DFT results

[r2SCAN+rVV10] Cu2MgSnTe4 in #121: isochoric specific heat at 298 K = 0.245 J/(g K)
[r²SCAN] Ca2BiO2(AsO4) in #36: isochoric specific heat at 298 K = 0.425 J/(g K)
[r²SCAN] Sr4Ti3O10 in #139: isochoric specific heat at 298 K = 0.525 J/(g K)
[r²SCAN] half-Heusler NbRhSn: isochoric specific heat at 298 K = 0.223 J/(g K)
[r2SCAN+rVV10] Ba4TiSb4 in #137: isochoric specific heat at 298 K = 0.202 J/(g K)
[r²SCAN] LaBiO3 in #62: isochoric specific heat at 298 K = 0.274 J/(g K)
[r2SCAN+rVV10] Sn(SCN)2 in #2: isochoric specific heat at 298 K = 0.558 J/(g K)
[r2SCAN+U] Sc2AlMoO6 in #146: isochoric specific heat at 298 K = 0.595 J/(g K)